Compound & Space group & Method & r2SCAN gap without SOC [eV] \\
\hline
AuS$_{6}$Y$_{3}$ & #2 & DFT (r2SCAN) & 0.92 \\
ordered In$_{0.75}$Ga$_{0.25}$Sb & #215 & DFT (r2SCAN) & 0.12 \\
Li$_{3}$N$_{4}$NbSr$_{2}$ & #58 & DFT (r2SCAN) & 2.54 \\
Hf$_{2}$MoO$_{12}$P$_{2}$ & #60 & DFT (r2SCAN) & 3.70 \\
Br$_{4}$MgNa$_{2}$ & #65 & DFT (r2SCAN) & 5.06 \\
Ba2LaGaS5 & Cmc21, No. 36 & DFT (r2SCAN) & 1.83 \\
BClSe & #12 & DFT (r2SCAN) & 2.38 \\
BrF$_{6}$Na & #148 & DFT (r2SCAN) & 4.43 \\
AlLa$_{3}$S$_{7}$Zn & #173 & DFT (r2SCAN) & 2.73 \\
HgSb2F12 & P-1 & DFT (r2SCAN) & 3.80 \\
C$_{5}$H$_{12}$AlN & #14 & DFT (r2SCAN) & 5.46 \\
β-N$_{3}$Na & - & DFT (r2SCAN) & 4.48 \\
InO$_{9}$V$_{3}$ & #15 & DFT (r2SCAN) & 3.06 \\
BrHOTl$_{2}$ & #11 & DFT (r2SCAN) & 2.06 \\
F$_{7}$HITl & #2 & DFT (r2SCAN) & 4.94 \\
CuH$_{2}$Rb & #70 & DFT (r2SCAN) & 1.71 \\